Ge₃Si [P3m1], (112̄0) surface, 11.9 Å film, hydrogen-capped; LAK; E_vac − E_CBM 3.17 eV